DFT results

compound, symmetry, system, theory, magnetic moment [μB per atom]
CoCu2Ni3, -, "slab cut parallel to the (0001) plane, about 12 Å thick, with Pt for the outermost Ni", DFT (PBEsol), 0.43
Bi4MnRu, #10, -, vdW-DF-cx, 0.48